Calculated properties

DyNiGa (Pnma) by DFT (PBE) => V/N 18.0 A^3/atom
OSZr₃ (Cmcm) by DFT (PBE) => V/N 15.9 A^3/atom